Computed values

GGA-PBE run on Ag6AsPO8 (space group P23) finished: excess enthalpy over a mechanical mixture of P4̄3n Ag₃PO₄ and P4̄3n Ag₃AsO₄ = 2.707 meV/atom
r²SCAN run on Y2InGaAl2N6 (space group P1) finished: cell volume per atom = 13.5 Å³ per atom
GGA-PBEsol run on BaIn₂SiGe (space group #107), neutral vacant germanium site, 25-atom supercell, elemental reference states (remark: doubtful) finished: ΔEf = 0.26 eV
GGA-PBE run on Pb₄S₂SeTe (space group #160), neutral antisite selenium on the tellurium sublattice, 32-atom supercell finished: computed maximum bandgap in the neighbourhood of the Fermi energy = 0.408 eV, computed energy of the lowest unoccupied state relative to the highest occupied state = 0.408 eV